Simulation summary

Task: estimate the ωB97M-V/SMD//B3LYP-D4 with 12 explicit outer waters result for the complex formation equilibrium NH3 + [RuO(H2O)5]²⁺ ⇌ [RuO(NH3)(H2O)4]²⁺ + H2O in aqueous medium (remark: not checked against measurements, and ωB97M-V/SMD's mean absolute error on binding constants is 1.8 log units).
Answer: log10 of the equilibrium constant at 25 °C 9.0 and standard Gibbs energy of reaction at 25 °C -51.3 kJ/mol

Q: What does ωB97M-V/SMD//B3LYP-D4 with 12 explicit outer waters plus a DLPNO-CCSD(T) correction found without them give for the aqueous equilibrium [Ge(OH)5]⁻ + C2H2O4 ⇌ [Ge(C2O4)(OH)3(H2O)]⁻ + H2O (ligand, in any protonation state: oxalate) (remark: not checked against measurements, and ωB97M-V/SMD's mean absolute error on binding constants is 1.8 log units)?
A: The log10 of the equilibrium constant at 25 °C is 10.0.

Task: estimate the ωB97M-V/SMD//B3LYP-D4 with 12 explicit outer waters result for the formation of [PtCl(OH)5]²⁻ from [Pt(OH)6]²⁻, Cl⁻ and H⁺ in aqueous solution with release of H2O (remark: not checked against measurements, and ωB97M-V/SMD's mean absolute error on binding constants is 1.8 log units).
Answer: log10 of the equilibrium constant at 25 °C 6.3 and standard Gibbs energy of reaction at 25 °C -36.0 kJ/mol

Q: What does r2SCAN-D4/SMD//B3LYP-D4 with 12 explicit outer waters give for the reaction of [WO2(OH)2(H2O)2] with C2H5NO2 in water to give [WO2(C2H4NO2)(OH)(H2O)] and 2 H2O (ligand, in any protonation state: acetohydroxamate) (remark: not checked against measurements, and ωB97M-V/SMD's mean absolute error on binding constants is 1.8 log units)?
A: The log10 of the equilibrium constant at 25 °C is 6.3.

Q: What does ωB97M-V/SMD//B3LYP-D4 with 12 explicit outer waters give for the ligand-exchange equilibrium [Ge(HO2)(OH)3(H2O)] + H2O2 ⇌ [Ge(HO2)2(OH)2(H2O)] + H2O in water (ligand, in any protonation state: peroxide) (remark: not checked against measurements, and ωB97M-V/SMD's mean absolute error on binding constants is 1.8 log units)?
A: The log10 of the equilibrium constant at 25 °C is -2.6 and the standard Gibbs energy of reaction at 25 °C is 15.1 kJ/mol.

Q: What does ωB97M-V/SMD//B3LYP-D4 with 12 explicit outer waters plus a DLPNO-CCSD(T) correction found without them give for the formation of [WO(O2)2(OH)2]²⁻ from [WO3(O2)]²⁻ and H2O2 in aqueous solution (ligand, in any protonation state: peroxide) (remark: not checked against measurements, and ωB97M-V/SMD's mean absolute error on binding constants is 1.8 log units)?
A: The log10 of the equilibrium constant at 25 °C is 2.8.

Task: estimate the PBE0-D3(BJ)/SMD//B3LYP-D4 with no outer waters result for the complex formation equilibrium C2H2O4 + [TiO(H2O)5]²⁺ ⇌ [TiO(C2H2O4)(H2O)4]²⁺ + H2O in aqueous medium (ligand, in any protonation state: oxalate) (remark: not checked against measurements, and ωB97M-V/SMD's mean absolute error on binding constants is 8.1 log units).
Answer: log10 of the equilibrium constant at 25 °C -3.8

Task: estimate the PBE0-D3(BJ)/SMD//B3LYP-D4 with no outer waters result for the ligand-exchange equilibrium [Zr(OH)4(H2O)2] + H3PO4 ⇌ [Zr(HPO4)(OH)2(H2O)3] + H2O in water (ligand, in any protonation state: phosphate) (remark: not checked against measurements, and ωB97M-V/SMD's mean absolute error on binding constants is 8.1 log units).
Answer: log10 of the equilibrium constant at 25 °C 10.4